[PBE0] Ta₂Mn₃O₈ (I4₁/a, tetragonal), DFT+U geometry obtained with the r2SCAN functional: theoretical energy band gap = 4.61 eV
[HSE06+D3] tetragonal BiOI (P4/nmm): theoretical energy band gap = 2.43 eV [measured: band gap 1.73 eV]